{"compound": "bare molybdenum(110)", "system": "reaction [C4H9S]* + MoCp2H2 → H* + [C4H9S]MoH(C5H5)2* (MoCp2H2 = bis(cyclopentadienyl)dihydridomolybdenum) at a full inhibitor layer of butanethiol (bound by BuSH → C4H9S* + ½ H2; 5.9 per nm²), less one molecule per cell,, 1.54 nm² surface unit cell", "method": "optB88-vdW//r²SCAN+rVV10", "remark": "not checked against measurements; the top may be a constrained point on the way into the layer", "transition-state energy (relative to the separated reactants) [eV]": 0.22}
{"compound": "AlN(0001) with 0.75 ML NH2 + 0.25 ML NH3 on the surface Al atoms", "system": "reaction N-H* + MoO2(acac)2 → N-MoO2(acac)* + Hacac (MoO2(acac)2 = bis(acetylacetonato)dioxomolybdenum), 1.00 nm² surface unit cell", "method": "HSE06-D3(BJ)//r²SCAN+rVV10", "remark": "r2SCAN+rVV10 missed its lab check on barriers; a higher saddle may lie on the way; an unconfirmed saddle; the polar slab has an unscreened field", "transition-state energy (relative to the separated reactants) [eV]": 0.63}
{"compound": "amorphous phase of Sc2O3", "system": "reaction Sc-O + H2O → Sc-OH + H-O of one molecule with one Sc-O bond, one representative scissile bond (2.31 Å), attacked Sc centre bound to 7 O, leaving-group O bound to 4 Sc at 90°, 100° and 132° to the scissile bond", "method": "r²SCAN on r²SCAN+rVV10 geometries", "remark": "barely checked against measurements; a learned potential made the glass; other bonds change too; probably about 0.2 eV too low, to judge by coupled cluster on molecules; the search is unsure in glasses with a metal; a higher saddle may lie on the way", "transition-state energy (relative to the free gas and the empty glass) [eV]": 1.86}
{"compound": "amorphous SiO2 (OH/Si = 1/6, modeled as Si36O75H6)", "system": "reaction Si-OH + HF → Si-F + H2O of one molecule with one Si-OH bond, for cleavage of one typical Si–O bond of length 1.61 Å, Si center bound to 4 O, departing O bound to 1 H and 1 Si, Si–O–H angle 124°", "method": "r²SCAN on r²SCAN+rVV10 geometries", "remark": "barely checked against measurements; the glass is a bond-switching model; probably about 0.2 eV too low, to judge by coupled cluster on molecules; the highest of 2 saddles", "transition-state energy (relative to the free gas and the empty glass) [eV]": 0.68, "activation barrier (from the molecule's lowest state beside the bond) [eV]": 1.21}
{"compound": "amorphous InGaZnO4 with 6.9 OH per nm²", "system": "reaction O-[C3H9Si]* + Hf(NMe2)4 → O-Hf(NMe2)3* + [C3H9Si]NMe2 (Hf(NMe2)4 = tetrakis(dimethylamido)hafnium) at a full inhibitor layer of (dimethylamino)trimethylsilane (bound by SiMe3(NMe2) + H* → SiC3H9* + C2H7N; 3.4 per nm²), less one molecule per cell,, 1.16 nm² cell", "method": "rev-vdW-DF2//r²SCAN+rVV10", "remark": "not checked against measurements; one patch of a glass that a learned potential made; the slab has a lower form", "transition-state energy (relative to the separated reactants) [eV]": 1.84, "activation barrier (from the adsorbed state) [eV]": 2.53, "reaction energy (from the separated reactants to the adsorbed products) [eV]": 1.26, "reaction energy (from the separated reactants to the separated products) [eV]": -0.04}
{"compound": "TiN(100) (clean surface)", "system": "reaction MoO2Cl2 → MoO2Cl* + Cl* at a full inhibitor layer of butanal (bound by butanal → C4H7O* + ½ H2; 5.6 per nm²), 1.78 nm² surface unit cell", "method": "r²SCAN+rVV10", "remark": "not checked against measurements; from a constrained structure, not a true saddle; the top may be a constrained point on the way into the layer", "transition-state energy (relative to the separated reactants) [eV]": 0.22, "shift of the transition-state energy by the inhibitor (inhibited less uninhibited surface, each at its best site) [eV]": 4.18}
{"compound": "amorphous Al2O3 with 7.2 OH per 100 Å² of surface", "system": "reaction [C6H6N]* + MoOF4 → F* + [C6H6N]MoOF3 at a full inhibitor layer of aniline (bound by aniline + OH* → C6H6N* + H2O; 4.5 per nm²), 1.11 nm² surface unit cell", "method": "r²SCAN+rVV10", "remark": "not checked against measurements; from a constrained structure, not a true saddle; one patch of a glass that a learned potential made; the slab has a lower form; the top may be a constrained point on the way into the layer", "transition-state energy (relative to the separated reactants) [eV]": 0.28}
{"compound": "model SiOCH: methylated a-SiO2, 2.8 Si-CH3 nm⁻², 1.4 OH nm⁻²", "system": "reaction O-H* + Ru(tmm)(CO)3 → O-Ru(CO)3(tmm·H)* (Ru(tmm)(CO)3 = tricarbonyl(trimethylenemethane)ruthenium) at a full inhibitor layer of acetic acid (bound by AcOH + OH* → C2H3O2* + H2O; 0.7 per nm²), 1.45 nm² surface unit cell", "method": "optB88-vdW//r²SCAN+rVV10", "remark": "not checked against measurements; one patch of a glass that a learned potential made; the slab may have a lower form", "transition-state energy (relative to the separated reactants) [eV]": 1.85, "activation barrier (from the adsorbed state) [eV]": 2.53, "shift of the transition-state energy by the inhibitor (inhibited less uninhibited surface, each at its best site) [eV]": 1.63, "reaction energy (from the separated reactants to the adsorbed products) [eV]": 0.89}
{"compound": "bare tungsten(110)", "system": "reaction SiH(NMe2)3 → Si(NMe2)3* + H* (SiH(NMe2)3 = tris(dimethylamino)silane) at a full inhibitor layer of butanethiol (bound by BuSH → C4H9* + S* + ½ H2; 2.7 per nm²), 1.48 nm² surface unit cell", "method": "r²SCAN+rVV10", "remark": "not checked against measurements", "transition-state energy (relative to the separated reactants) [eV]": 0.91, "activation barrier (from the adsorbed state) [eV]": 1.78, "reaction energy (from the separated reactants to the adsorbed products) [eV]": -0.67}
{"compound": "hydrogenated amorphous silicon-carbon alloy (a-SiC:H) with 42 at.% H (model composition Si40C44H60)", "system": "reaction Si-Si + NH3 → Si-NH2 + H-Si of one molecule with one Si-Si bond, at one 2.39 Å bond picked for a low product, with the attacked Si bonded to 1 H, 2 C and 1 Si, and the leaving Si to 2 C and 2 Si at angles of 95°, 115° and 130° to the bond", "method": "PBE0-D3(BJ) on r²SCAN+rVV10 geometries", "remark": "barely checked against measurements; the glass is a bond-switching model; other bonds change too; probably about 0.2 eV too low, to judge by coupled cluster on molecules", "transition-state energy (relative to the free gas and the empty glass) [eV]": 3.25, "activation barrier (from the molecule's lowest state beside the bond) [eV]": 3.38}
{"compound": "low-k organosilicate glass (SiCOH) with a 1:3 CH3:Si ratio (Si30C10O55H30 supercell)", "system": "reaction Si-O + HF → Si-F + H-O of one molecule with one Si-O bond, one site selected for low final-state energy, d(Si–O) = 1.63 Å, ∠Si–O–Si = 151°, attacked Si with 3 O and 1 C neighbors, leaving O with 2 Si", "method": "rev-vdW-DF2 on r²SCAN+rVV10 geometries", "remark": "barely checked against measurements; the glass is a bond-switching model; probably about 0.2 eV too low, to judge by coupled cluster on molecules", "transition-state energy (relative to the free gas and the empty glass) [eV]": 0.69, "activation barrier (from the molecule's lowest state beside the bond) [eV]": 0.71}
{"compound": "amorphous SiOCN with 11 at.% H (Si40O40N18C10H14 model)", "system": "reaction Si-N + HF → Si-F + H-N of one molecule with one Si-N bond, averaged over 2 representative bonds", "method": "PBE0-D3(BJ) on r²SCAN+rVV10 geometries", "remark": "barely checked against measurements; the glass is a bond-switching model; probably about 0.2 eV too low, to judge by coupled cluster on molecules; the molecule may have easier ways to react; at some sites the attacked bond doesn't fully break", "transition-state energy (relative to the free gas and the empty glass) [eV]": 1.30, "activation barrier (from the molecule's lowest state beside the bond) [eV]": 1.53}
{"compound": "SiN:H (Si-rich, amorphous, H content 13 at.%, model Si52N56H16)", "system": "reaction Si-H + H2O → Si-OH + H2 of one molecule with one Si-H bond, search over bonds of this kind, lowest result", "method": "rev-vdW-DF2 on r²SCAN+rVV10 geometries", "remark": "barely checked against measurements; the glass is a bond-switching model; probably about 0.2 eV too low, to judge by coupled cluster on molecules", "transition-state energy (relative to the free gas and the empty glass) [eV]": 0.70}
{"compound": "amorphous Si3N4 with 4.3 NH2 and 4.3 NH per nm²", "system": "reaction Mo(CO)6 → MoC6O6(NH2)* (in which the surface's Si-N bond parts, with what it took from the surface in brackets) at a full inhibitor layer of acetic acid (bound by AcOH + NH2* → C2H3O2* + NH3; 4.3 per nm²), less one molecule per cell,, 1.16 nm² cell", "method": "ωB97M-V//r²SCAN+rVV10", "remark": "not checked against measurements; its edge-sharing tetrahedra may be unusually reactive; one patch of a glass that a learned potential made; the slab has a lower form", "transition-state energy (relative to the separated reactants) [eV]": 1.13, "activation barrier (from the adsorbed state) [eV]": 1.80, "shift of the transition-state energy by the inhibitor (inhibited less uninhibited surface, each at its best site) [eV]": -0.03, "reaction energy (from the separated reactants to the adsorbed products) [eV]": -0.52}
{"compound": "bare copper(111)", "system": "reaction Hf(NEtMe)4 → Hf(NEtMe)3* + NEtMe* (Hf(NEtMe)4 = tetrakis(ethylmethylamido)hafnium) at a full inhibitor layer of butylphosphonic acid (bound by BuPO3H2 → PC4H10O3* + ½ H2; 5.4 per nm²), 1.48 nm² surface unit cell", "method": "optB88-vdW//r²SCAN+rVV10", "remark": "not checked against measurements; a surface atom is drawn up, over an unknown barrier; from a constrained structure, not a true saddle; its electronic state is in doubt", "transition-state energy (relative to the separated reactants) [eV]": 2.71, "activation barrier (from the adsorbed state) [eV]": 3.53, "shift of the transition-state energy by the inhibitor (inhibited less uninhibited surface, each at its best site) [eV]": 3.81}
{"compound": "amorphous HfO2 with 6.7 OH per 100 Å² of surface", "system": "reaction HfCl4 → HfCl3* + Cl* at a full inhibitor layer of butanethiol (bound by BuSH + OH* → C4H9S* + H2O; 3.3 per nm²), 1.19 nm² surface unit cell", "method": "r²SCAN+rVV10", "remark": "not checked against measurements; an unconfirmed saddle; one patch of a glass that a learned potential made", "transition-state energy (relative to the separated reactants) [eV]": -0.91, "activation barrier (from the adsorbed state) [eV]": 0.59, "shift of the transition-state energy by the inhibitor (inhibited less uninhibited surface, each at its best site) [eV]": 1.36}